Calculated properties

According to r²SCAN+D3(BJ), TiPt3S3Te4Se in No. 8 has a volume of 22.9 Å³/atom. At the HSE12 level, the (010) facet of SrBiO2Br in No. 11 (film thickness 4.2 Å) shows an ionisation energy of 6.99 eV. At the r2SCAN level, Ti2MoAu in No. 225 shows a unit-cell parameter a of 6.349 angstrom, a mass density of 10.09 g/cm³, a mean nearest-neighbour (NN) spacing of 2.749 angstrom and a closest atom–atom distance of 2.749 angstrom. According to r2SCAN, the neutral Vac_{Hf} defect in Hf3S5Te in No. 157 (54-atom host supercell) (remark: doubtful: the cell, or its vacuum, may be too small for this result) has a total spin moment per cell of 1.901 Bohr magnetons and a maximum local spin moment of 0.744 Bohr magnetons.